As measured, the interface of GaN with ZnO has a valence band offset of 0.8 eV (GaN's edge is the higher, (0001) face, after Ar+ sputtering, metallic Ga clusters present). As measured, the interface of ZnO with GaN has a conduction band offset of 0.53 eV (in size, (0001) face, sputtered polycrystalline ZnO on GaN(0001), type II, photoemission). cubic GaN (111)A/hexagonal ZnO (0001)B was studied in r2SCAN+rVV10 with HSE06 band edges, where its ΔEv (GaN relative to ZnO) equals 0.36 eV and its ΔEc (GaN relative to ZnO) equals 0.85 eV.

Within r2SCAN+rVV10 with HSE06 band edges, HfO2 (010) [Pbca]/trigonal BaSb2O6 (10-11) is found to have a ΔEv (HfO2 relative to BaSb2O6) of 0.55 eV and a ΔEc (HfO2 relative to BaSb2O6) of 1.70 eV.